Formula; Symmetry; Theory; Net moment [μB/atom]
CsRa2Br5; I4/mcm; GGA-PBE; 0.00
KNaPdF6; P4/nmm; r²SCAN; 0.00